First-principles data

compound  symmetry  method  remark  formation enthalpy [eV/atom]
Ba2PdCuAl6  No. 166  DFT-LDA  doubtful: it includes the strain energy of another functional's geometry  -0.36